Compound & Symmetry & Case & Method & Remark & Result \\
\hline
CaRuIrAs$_{2}$ & I$\bar{4}$m2, tetragonal & - & rev-vdW-DF2 & - & average DOS within approximately ±0.2 eV of the Fermi level 0.391 states/eV per atom \\
CsRb$_{2}$MgI$_{5}$ & Immm, orthorhombic & - & TASK & doubtful & harmonic mean of the directional hole effective masses 1.613 mₑ \\
W2VMo & Fm-3m & on the lattice of Nb2VMo & MACE-MPA-0 (machine-learned potential) & without LO-TO splitting & top zone-centre optical mode 234 1/cm \\
In$_{4}$C$_{3}$ & R$\bar{3}$m, rhombohedral & - & BLYP & - & theoretical band gap 0.00 eV \\
Ta$_{2}$TiCo$_{9}$ & P$\bar{3}$m1, trigonal & +1.5% biaxial strain in the (0001) plane & EAM (force field) & - & E$_{strain}$ 6.119 meV per atom; mean biaxial stress (tension positive) 5.091 GPa \\
Ba$_{2}$YAg$_{5}$S$_{6}$ & C2/m, monoclinic & +1% biaxial strain in the (010) plane & HSE06 & - & theoretical smallest valence-to-conduction band gap at the same k-point 2.311 eV \\
ordered GaAs$_{0.8}$Sb$_{0.2}$ & I$\bar{4}$m2, tetragonal & - & PBEsol & - & G$_{VRH}$ 39.70 GPa; polycrystalline Young's modulus (Hill) 98.85 GPa; elastic constant C$_{11}$ 125.2 GPa; elastic constant C$_{12}$ 22.85 GPa; elastic constant C$_{13}$ 46.08 GPa; elastic constant C$_{33}$ 101.4 GPa \\
ScHfAg$_{4}$ & P4/mmm, tetragonal & - & PBEsol & - & elastic constant C$_{33}$ 206.9 GPa; elastic constant C$_{44}$ 63.03 GPa; Drude ħω_p (rms average over x, y and z) 3.257 eV; Drude ħω_p (ab-plane component) 3.761 eV; orientation-averaged ρλ product 19.68 10⁻¹⁶ Ω m²; product of resistivity and electron mean free path in the ab plane 14.33 10⁻¹⁶ Ω m² \\
RhAsSe & P2$_{1}$3, cubic & -1.5% biaxial strain in the (111) plane & PBEsol & - & lowest zone-center optical phonon frequency (negative if imaginary) 124.1 1/cm; average ε$_{∞}$ 20.83; long-wavelength refractive index n$_{∞}$ averaged over polarisation directions 4.564 \\
Nb2PtPd & I4/mmm & - & r2SCAN & - & ΔE$_{f}$ -0.52 eV per atom \\
ordered Ba$_{0.25}$Ca$_{0.75}$Te & P4/mmm, tetragonal & - & HSE06 & - & theoretical band gap 2.22 eV \\
Pb$_{2}$CdO$_{2}$I$_{2}$ & C2/m, monoclinic & - & LDA & - & ΔE$_{f}$ -1.16 eV per atom \\
CaSc2TiO6 & R-3 & on the lattice of CaSc2HfO6 & HSE06 & - & theoretical band gap 5.10 eV \\
La$_{2}$N & P$\bar{3}$m1, trigonal & - & r²SCAN+rVV10 & - & volume per atom 26.0 Å3/atom \\
YTiIrZn & F-43m & - & r2SCAN & - & average DOS within approximately ±0.2 eV of the Fermi level 0.651 states/eV per atom; mean Fermi speed 2.954 10⁵ m/s; Drude ħω_p (rms average over x, y and z) 3.050 eV; orientation-averaged ρλ product 17.52 10⁻¹⁶ Ω m² \\
Mg2CdHgTe4 & P3m1 & +2% biaxial strain in the (0001) plane, other dimensions held & PBEsol & - & E$_{strain}$ 7.241 meV per atom; mean biaxial stress (tension positive) 1.642 GPa \\
Co$_{2}$PbGe$_{2}$ & P$\bar{3}$m1, trigonal & - & PBEsol+DMFT & - & largest paramagnetic-state d-shell local moment at long times 0.177 μ_B; highest instantaneous on-site magnetic moment of the d electrons 1.374 μ_B; QP mass enhancement 1.377 \\
Pd$_{3}$Si$_{2}$ & R$\bar{3}$m, rhombohedral & - & SevenNet-l3i5 (machine-learned potential) & - & G$_{VRH}$ 27.67 GPa; polycrystalline Young's modulus (Hill) 77.48 GPa; elastic constant C$_{11}$ 132.2 GPa; elastic constant C$_{12}$ 95.75 GPa; elastic constant C$_{13}$ 142.0 GPa; elastic constant C$_{33}$ 321.8 GPa \\
Cs$_{2}$KMoF$_{6}$ & Fm$\bar{3}$m, cubic & - & HSE06 & - & volume per atom 20.0 Å3/atom \\
Hg$_{2}$WO$_{4}$ & C2/c, monoclinic & - & MACE-MPA-0+D3(BJ) (machine-learned potential) & - & volume per atom 16.6 Å3/atom \\
LuCoBN & P4/nmm, tetragonal & - & PBEsol & - & ΔE$_{f}$ -1.20 eV per atom \\
B11 TiCu & - & +3% shear strain between [100] and [001] & HSE06 & - & average DOS within approximately ±0.2 eV of the Fermi level 0.429 states/eV per atom; mean Fermi speed 4.777 10⁵ m/s; E$_{strain}$ 3.130 meV per atom; shear component of the stress tensor 2.438 GPa \\
2H-NbS$_{2}$ & - & +2% uniaxial strain along [11-20] & PBEsol+DMFT & - & largest paramagnetic-state d-shell local moment at long times 0.254 μ_B; highest instantaneous on-site magnetic moment of the d electrons 1.692 μ_B; QP mass enhancement 1.177 \\
AuGeP & R3m, rhombohedral & - & PBEsol & without LO-TO splitting & top zone-centre optical mode 239 1/cm \\
NiPtCu$_{2}$ & C2/m, monoclinic & - & EAM (force field) & - & volume per atom 12.1 Å3/atom \\
Sr$_{2}$Ag$_{2}$AsPO$_{8}$ & Amm2, orthorhombic & -1% uniaxial strain along [010] & PBEsol & - & theoretical band gap 1.52 eV \\
CdCN$_{2}$ & C2/m, monoclinic & - & BLYP & - & theoretical band gap 2.10 eV \\
HfIr$_{2}$Si$_{2}$ & I4/mmm, tetragonal & - & PBEsol & - & volume per atom 15.2 Å3/atom \\
InGa$_{5}$As$_{6}$ & P31m, trigonal & +3% uniaxial strain along [11-20], other dimensions held & PBEsol & without LO-TO splitting & top zone-centre optical mode 255 1/cm \\
BaSiN$_{2}$ & I$\bar{4}$2d, tetragonal & - & r2SCAN & without LO-TO splitting & top zone-centre optical mode 996 1/cm \\
In4PNSb2 & Amm2 & - & AM05 & - & average DOS within approximately ±0.2 eV of the Fermi level 0.306 states/eV per atom \\
BaSrPb$_{2}$Sb$_{2}$O & Imm2, orthorhombic & - & PBEsol & - & frequency of the highest optical mode at Γ in the computed cell 301.9 1/cm \\